Computed values

Calculations on Sc5CN4 in I4/m with PET-OMAD-S (machine-learned potential) yield a frequency of the lowest Γ-point optical mode (negative values denote imaginary frequencies) of 245.1 cm⁻¹.